crystal	symmetry	case	theory	result
arsenic trisulfide (As₂S₃)	-	nanosheet	TPSS	IP 5.47 eV
tetragonal SnPb₄Ge₅	I4̄, tetragonal	-	PET-OMAD-S (machine-learned potential)	elastic constant C44 20.64 GPa; polycrystalline Poisson's ratio ν (Hill average) 0.347; longitudinal sound speed in the polycrystalline material 2.981 km s⁻¹; transverse elastic wave velocity in the polycrystal 1.443 km s⁻¹; Debye temperature from elastic wave velocities 153.6 K